First-principles data

| Compound | Case | Theory | Remark | Bond dissociation energy at 0 K [eV] |
|---|---|---|---|---|
| gas-phase dissociation Si(NMe2)3(OMe) → Si(NMe2)2(OMe) + NMe2 | - | B2GP-PLYP-D3(BJ)//ωB97X-D3(BJ) | not checked against measurements | 4.27 |
| Rh(CO)<sub>2</sub>(NO)(g) dissociating to Rh(CO)(NO)(g) and CO(g) | - | B2GP-PLYP-D3(BJ)//ωB97X-D3(BJ) | not checked against measurements | 1.03 |
| GaFI + F channel of gas-phase GaF<sub>2</sub>I dissociation | - | B2GP-PLYP-D3(BJ)//ωB97X-D3(BJ) | not checked against measurements | 5.08 |
| gas-phase dissociation SiMe2I2 → SiMeI2 + CH3 | - | CCSD(T)//ωB97X-D3(BJ) | not checked against measurements | 3.77 |
| homolytic cleavage of the Sb–Cl bond in gaseous SbCl | - | CCSD(T)//ωB97X-D3(BJ) | not checked against measurements | 2.98 |
| gas-phase dissociation AlMe3(SMe2) → AlMe2(SMe2) + CH3 | - | B2GP-PLYP-D3(BJ)//ωB97X-D3(BJ) | not checked against measurements | 3.54 |
| gas-phase dissociation SiH3(dmp) → SiH3 + dmp | dmp: 3-dimethylaminopropyl | r²SCAN-D4//ωB97X-D3(BJ) | not checked against measurements | 3.31 |
| the gas-phase dissociation SiFI3 → SiI3 + F | - | r²SCAN-D4//ωB97X-D3(BJ) | not checked against measurements | 5.97 |
| YF + O channel of gas-phase YOF dissociation | - | PBE0-D3(BJ)//ωB97X-D3(BJ) | not checked against measurements | 6.23 |
| the gas-phase dissociation InMe2(AsH3) → InMe2 + AsH3 | - | PBE0-D3(BJ)//ωB97X-D3(BJ) | not checked against measurements | 0.21 |
| gas-phase dissociation AlMe2Et → AlMeEt + CH3 | - | r²SCAN-D4//ωB97X-D3(BJ) | not checked against measurements | 3.24 |
| MoO<sub>2</sub>Cl(AsH<sub>3</sub>) + Cl channel of gas-phase MoO<sub>2</sub>Cl<sub>2</sub>(AsH<sub>3</sub>) dissociation | - | r²SCAN-D4//ωB97X-D3(BJ) | not checked against measurements | 3.61 |
| RhBr(CO)<sub>2</sub>(g) dissociating to RhBr(CO)(g) and CO(g) | - | r²SCAN-D4//ωB97X-D3(BJ) | not checked against measurements | 2.24 |
| reaction RuF2(OH)(g) → RuF(OH)(g) + F(g) | - | B2GP-PLYP-D3(BJ)//ωB97X-D3(BJ) | not checked against measurements | 3.47 |
| gas-phase dissociation ZrF2(NMe2) → ZrF(NMe2) + F | - | ωB97M-V//ωB97X-D3(BJ) | not checked against measurements; a ground state's spin is unsure | 7.06 |
| gas-phase dissociation AlHEt2 → AlHEt + C2H5 | - | PBE0-D3(BJ)//ωB97X-D3(BJ) | not checked against measurements | 3.07 |
| gas-phase dissociation Re(O)Me → ReMe + O | - | B2GP-PLYP-D3(BJ)//ωB97X-D3(BJ) | not checked against measurements; includes a large, rough spin-orbit shift | 6.66 |
| the gas-phase dissociation C2H6 → C2H5 + H | parent molecule: ethane | B2GP-PLYP-D3(BJ)//ωB97X-D3(BJ) | not checked against measurements | 4.19 |
| the gas-phase dissociation SiFCl → SiF + Cl | - | B2GP-PLYP-D3(BJ)//ωB97X-D3(BJ) | not checked against measurements | 4.57 |
| the gas-phase dissociation InH(OH) → InH + OH | - | r²SCAN-D4//ωB97X-D3(BJ) | not checked against measurements | 2.57 |
| the gas-phase dissociation ScHCl2 → ScCl2 + H | - | B2GP-PLYP-D3(BJ)//ωB97X-D3(BJ) | not checked against measurements | 3.04 |
| gas-phase dissociation CH2SiMe3 → CH3Si(CH)(CH3)2 + H | parent molecule: trimethylsilylmethyl radical | CCSD(T)//ωB97X-D3(BJ) | not checked against measurements | 4.36 |
| the gas-phase dissociation ZnCl2(C2H4) → ZnCl2 + C2H4 | - | PBE0-D3(BJ)//ωB97X-D3(BJ) | not checked against measurements | 0.35 |
| gas-phase dissociation GaBr3(SMe2) → GaBr2(SMe2) + Br | - | PBE0-D3(BJ)//ωB97X-D3(BJ) | not checked against measurements | 3.73 |